DFT results

C2 Mg1 in I4/mmm was studied in AM05, where its calculated band gap equals 1.63 eV. the Co1 Mn1 P1 (010) surface in Pnma (6.8 Å film) was studied in PW91, where its density of states within about 0.2 eV of the Fermi level equals 0.684 states/eV per atom, its spin polarisation near the Fermi level equals -17.45 % and its largest spin moment on one atom equals 3.076 μB.